MACE-MPA-0 (machine-learned potential) predicts that HfZrIr2Co2In2 [P-4m2] has an average volume per atom of 16.5 Å³/atom.